Simulation summary

loss of one H atom from adsorbed CH3CHCH to the Co/Si-terminated CoSi2(110) surface, leaving CH3CCH* and H* | harmonic transition-state theory on optB88-vdW//rev-vdW-DF2 (remark: the same calculation in rev-vdW-DF2 missed its lab check on barriers) | log10 of the forward rate coefficient in s⁻¹ at 200 °C 4.8 | log10 of the forward rate coefficient in s⁻¹ at 300 °C 6.1 | log10 of the forward rate coefficient in s⁻¹ at 400 °C 7.1 | log10 of the reverse reaction rate per site in s⁻¹ at unit coverages and 300 °C 7.2